Calculated properties

formula & case & functional & remark & result \\
\hline
fluorinated α-Al2O3(1-102), with 8.2 terminal F and 8.2 bridging F per nm² & surface Al atom (bonded to 3 F and 3 O; 1.6 Å below the surface's top heavy atom; one of 10 alike) & PBEsol ΔSCF on r²SCAN+rVV10 geometries & its lab check passed, but had no case like this; the surface is metastable, as it has a lower form & binding energy offset of the aluminum 2p3/2 photoemission peak from the substrate's own peak 0.20 eV \\
bare (110) face of NiAl & surface Al atom (bonded to 6 Ni and 4 Al, and to O of the adsorbate; 0.1 Å above the adsorbate-free surface's top heavy atom) beside intact adsorbed NO, at a coverage of 1.08/nm² & PBEsol ΔSCF on r²SCAN+rVV10 geometries & its lab check passed, but had no case like this & binding energy offset of the aluminum 2p3/2 photoemission peak from the substrate's own peak 0.60 eV \\
bare (110) face of RuAl & surface Al atom (bonded to 6 Ru and 2 Al, and to F of the adsorbate; 0.2 Å above the adsorbate-free surface's top heavy atom; one of 2 alike) beside intact adsorbed SiF4, at a coverage of 1.00/nm² & r²SCAN ΔSCF on r²SCAN+rVV10 geometries & its lab check passed, but had no case like this; partly dissociated, with a bond stretched by over 18%; at best metastable, as a reacted form is lower & binding energy offset of the aluminum 2p3/2 photoemission peak from the substrate's own peak 0.76 eV; initial-state part of BE(Al 2p3/2) − BE(substrate Al 2p3/2) 0.81 eV; Al 2p3/2 XPS shift due to final-state effects, measured from the substrate's own peak -0.05 eV \\
bare (10$\bar{1}$0) face of AlN & Al atom (bonded to 3 Cl, and to 2 N and Al of the surface) of intact adsorbed AlCl3, at a coverage of 1.08/nm² & HSE06 ΔSCF on r²SCAN+rVV10 geometries & its lab check passed, but had no case like this; at best metastable, as a reacted form is lower & binding energy offset of the aluminum 2p3/2 photoemission peak from the substrate's own peak 2.80 eV \\